## triclinic C₈H₆N₄ (space group P-1, triclinic)
r²SCAN+rVV10 results
conduction-band density-of-states effective mass: 8.4 mₑ
effective DOS N_c (T = 300 K): 6.2e+20 per cm³
energy separation between the two lowest conduction bands: 0.05 eV
hole effective mass: 11 mₑ
m_h* (DOS): 8.4 mₑ
valence band effective density of states N_v at 300 K: 6.1e+20 per cm³

## LiGaVO4 (space group C2/m)
r²SCAN+U results
minimum vanadium–oxygen bond distance d_min: 1.89 Å
minimum gallium–oxygen bond distance d_min: 1.95 Å
minimum lithium–oxygen bond distance d_min: 1.96 Å